crystal; symmetry; theory; remark; mixing energy relative to CdAlCl4 and ZnAlCl4 in the P-1 structure [meV atom⁻¹]
ZnCdAl2Cl8; P1, #1; DFT (LDA); doubtful: it includes the strain energy of another functional's geometry; -3.992